Calculated properties

Calculations on aqueous [La(H3SiO4)(H2O)7]²⁺ (square antiprismatic, singlet, ligand bound by 1 O, protonated at O ×3; ligand, in any protonation state: silicate) with B3LYP-D4/C-PCM with no outer waters yield a O-H bond length of the most positive H of 0.970 Å, a zero-point energy of 557.4 kJ/mol and a coordination number of La of 8.
Calculations on [Zr(C₂O₄)₂(H₂O)₄] in aqueous solution (square antiprismatic, singlet, ligand bound by 4 carboxyl O; ligand, in any protonation state: oxalate) with B3LYP-D4/C-PCM with no outer waters yield a O-H bond length of the most positive H of 0.972 Å, a zero-point energy of 401.0 kJ/mol and a coordination number of Zr of 8.